DFT results

| Compound | Symmetry | Method | Result |
|---|---|---|---|
| NpSnBr6 | P-31c, #163 | r²SCAN+U | occupation n_6d per Np atom 2.2; occupation n_5f per Np atom 3.8; normalized first moment of the occupied Np 5f projected density of states about the VBM -1.86 eV; occupation n_5s per Sn atom 1.9; normalized first moment of the occupied Sn 5s projected density of states about the VBM -5.14 eV; occupation n_5p per Sn atom 1.4 |
| Hf3GeN | Cmcm | DFT-r2SCAN | occupation n_5d per Hf atom 2.9; Hf 5d-band center vs. EF (occupied states) -2.55 eV; occupation n_4s per Ge atom 1.3; Ge 4s-band center vs. EF (occupied states) -9.39 eV; occupation n_4p per Ge atom 3.0; Ge 4p-band center vs. EF (occupied states) -3.22 eV |
| V12Au3Ge | Pmmm, #47 | DFT-r2SCAN | occupation n_3d per V atom 4.0; V 3d-band center vs. EF (occupied states) -1.52 eV; occupation n_5d per Au atom 9.4; Au 5d-band center vs. EF (occupied states) -5.96 eV; occupation n_4s per Ge atom 1.4; Ge 4s-band center vs. EF (occupied states) -9.68 eV |
| Ga3AsTe2Se | Cm, #8 | r²SCAN+rVV10 | occupation n_4s per Ga atom 1.1; normalized first moment of the occupied Ga 4s projected density of states about the VBM -7.19 eV; occupation n_4p per Ga atom 1.9; occupation n_4s per As atom 1.5; normalized first moment of the occupied As 4s projected density of states about the VBM -11.16 eV; occupation n_4p per As atom 3.6 |
| BaZn | P63/mmc, #194 | r²SCAN+rVV10 | occupation n_5p per Ba atom 6.0; Ba 5p-band center vs. EF (occupied states) -14.46 eV; occupation n_3d per Zn atom 10; Zn 3d-band center vs. EF (occupied states) -7.42 eV |
| Cs2Ca3Cl8 | C2/m, #12 | r²SCAN+rVV10 | occupation n_5p per Cs atom 6.0; normalized first moment of the occupied Cs 5p projected density of states about the VBM -5.69 eV; occupation n_3p per Cl atom 5.8; normalized first moment of the occupied Cl 3p projected density of states about the VBM -0.88 eV |
| Sr3CaRh | Ima2, #46 | DFT-r2SCAN | occupation n_4d per Rh atom 9.1; Rh 4d-band center vs. EF (occupied states) -1.75 eV |
| AgMgGaSe3 | Cm, #8 | r²SCAN+rVV10 | occupation n_4d per Ag atom 9.9; normalized first moment of the occupied Ag 4d projected density of states about the VBM -3.36 eV; occupation n_4s per Ga atom 1.0; normalized first moment of the occupied Ga 4s projected density of states about the VBM -7.88 eV; occupation n_4p per Ga atom 1.7; occupation n_4p per Se atom 4.9 |
| MgTi2In2 | P4/mbm | DFT-r2SCAN | occupation n_3d per Ti atom 3.0; Ti 3d-band center vs. EF (occupied states) -1.07 eV; occupation n_5s per In atom 1.2; In 5s-band center vs. EF (occupied states) -6.01 eV; occupation n_5p per In atom 2.7; In 5p-band center vs. EF (occupied states) -2.54 eV |
| Sr2EuMoO6 | P21/c | DFT-r2SCAN | occupation n_2p per O atom 5.0; O 2p-band center vs. EF (occupied states) -4.38 eV |
| HfNi9Sn2 | P4/mmm, #123 | DFT-r2SCAN | occupation n_5p per Sn atom 3.0; Sn 5p-band center vs. EF (occupied states) -4.57 eV |
| TiFeRhSn | F-43m | DFT-r2SCAN | occupation n_3d per Ti atom 2.8; Ti 3d-band center vs. EF (occupied states) -2.19 eV; occupation n_3d per Fe atom 6.9; Fe 3d-band center vs. EF (occupied states) -1.90 eV; occupation n_4d per Rh atom 8.4; Rh 4d-band center vs. EF (occupied states) -3.15 eV |